Computed values

compound & symmetry & system & method & remark & γ_surf [J/m^2] \\
\hline
Ag2CuPS4 & #31 & (110) facet & DFT (r2SCAN) & - & 0.19 \\
Bi4ZnO9 & #13 & (111) facet & DFT (r2SCAN) & - & 0.56 \\
La2ZnBi4 & P-4m2 & (113) surface & r2SCAN+rVV10 & - & 0.85 \\
PbSbO2I & #107 & (114) facet & r2SCAN+rVV10 & - & 0.43 \\
Rb2Se2S & #36 & (001) facet & r2SCAN+rVV10 & - & 0.25 \\
LaPd4As2 & #136 & (211) facet & DFT (r2SCAN) & - & 1.08 \\
Ta2Ni3 & I4/mmm & (110) surface & DFT (r2SCAN) & - & 2.19 \\
CaBiTaO5 & #61 & (032) facet & DFT (r2SCAN) & - & 0.85 \\
K2PtC2 & #164 & (11-20) facet & r2SCAN+rVV10 & - & 0.50 \\
Fe5Ni & #65 & (001) facet & r2SCAN+rVV10 & - & 2.76 \\
AgVOF4 & #14 & (110) facet & DFT (r2SCAN) & - & 0.22 \\
RbAg3Te2 & #12 & (001) facet & DFT (r2SCAN) & - & 0.22 \\
ordered CuInSe0.5S1.5 & #5 & (110) facet & r2SCAN+rVV10 & - & 0.63 \\
Ti4Zn3Ga & #47 & (112) facet & DFT (r2SCAN) & - & 1.90 \\
Au3(BN4O12)(NO2)4(NO3)12 & #2 & (101) facet & r2SCAN+rVV10 & perhaps lowered by a distortion & 0.16 \\
Ta2Be17 & R-3m & (01-12) surface & DFT (r2SCAN) & - & 2.80 \\
Fe6Ge5 & C2/m & (20-1) surface & DFT (r2SCAN) & - & 1.24 \\
TlAgTe2 & P4/nmm & (102) surface & r2SCAN+rVV10 & perhaps lowered by a distortion & 0.42 \\
double perovskite strontium nickel molybdate & #87 & (112) facet & DFT (r2SCAN) & - & 1.18 \\
CS2 (carbon disulfide) & #64 & (112) facet & r2SCAN+rVV10 & - & 0.11 \\
La3AuO & #62 & (111) facet & DFT (r2SCAN) & - & 0.96 \\
tulameenite (FePt2Cu) & - & (101) facet & DFT (r2SCAN) & - & 2.15 \\
Al2BiP & #122 & (110) facet & DFT (r2SCAN) & - & 0.66 \\
SrPd3In2 & #191 & (11-20) facet & r2SCAN+rVV10 & - & 1.36 \\
Tl3GdBr6 & #5 & (100) facet & r2SCAN+rVV10 & - & 0.19 \\
GdMgGa & #189 & (21-31) facet & DFT (r2SCAN) & - & 1.20 \\
double perovskite Ba2CaMoO6 & - & (110) facet & DFT (r2SCAN) & - & 1.00 \\
ScCuPb & #186 & (20-23) facet & DFT (r2SCAN) & - & 1.24 \\
AgHg2BS4 & #31 & (110) facet & r2SCAN+rVV10 & perhaps lowered by a distortion & 0.34 \\
CaMg15Te8S8 & #5 & (10-1) facet & DFT (r2SCAN) & - & 0.65 \\
Pd4InSb & Pnma & (012) surface & DFT (r2SCAN) & - & 1.04 \\
PSe & #14 & (100) facet & r2SCAN+rVV10 & - & 0.13 \\